First-principles data

PBE predicts that BeCN2 (I-4m2, No. 119) has a cell volume per atom of 9.7 Å^3/atom.
r²SCAN predicts that AlP2 (Pa-3, No. 205) has a D_calc of 2.80 g/cc, an E_hull (compound itself excluded from the hull) of 235 meV/atom, an E_coh per atom of 3.72 eV per atom and a N(E_F) of 0.46 per eV per atom.
r2SCAN+U+rVV10 predicts that MoICl6 (C2/m) has a cell volume per atom of 27.3 Å^3/atom.
r²SCAN predicts that Tc2N (P63/mmc, No. 194) has a cell volume per atom of 11.1 Å^3/atom.
spin-polarised G0W0 from HSE06 predicts that MgCoFe4O8 (F-43m) (start: HSE06) has an energy of the lowest unoccupied d state relative to the CBM (G0W0 on HSE06) of 0.00 eV.
r2SCAN+rVV10 predicts that L21 TiMnRh2 has a ΔE_f of -0.75 eV per atom.
r2SCAN+rVV10 predicts that Ra3Ba5Pb4 (Pm) has a cell volume per atom of 45.7 Å^3/atom.
r²SCAN gives TlScS2 (P63/mmc, No. 194) a ΔE_f of -1.56 eV per atom.
r2SCAN+rVV10 predicts that MgMnSe2 (I-42d, No. 122) has a D_calc of 3.89 g/cc, an E_hull (compound itself excluded from the hull) of 29 meV/atom and an E_coh per atom of 3.84 eV per atom.
r²SCAN predicts that Ni2CoSe4 (C2/m, No. 12) has a cell volume per atom of 16.8 Å^3/atom.
PBE predicts that BaZnSbAs (P4/nmm, No. 129) has a cell volume per atom of 27.9 Å^3/atom.
r²SCAN gives KBaNb2O6 (Fm-3m, No. 225) a ΔE_f of -2.98 eV per atom.